| Compound | System | Method | Remark | Product-state O-H distance, shorter of the two newly formed bonds [angstrom] | r(O-H), longer new bond, product [angstrom] |
|---|---|---|---|---|---|
| α-quartz SiO2(10-10) surface with 7.6 vicinal Si-OH groups per nm² | etch step (*O)SiF3 + HF(g) → *OH + SiF4(g) (HF breaking the last Si-O back bond, with a neighbouring group of the surface as the proton's relay; once the site has reacted with 2 HF), 1.31 nm² slab model | r2SCAN+rVV10 | other bonds change too | 0.96 | 0.97 |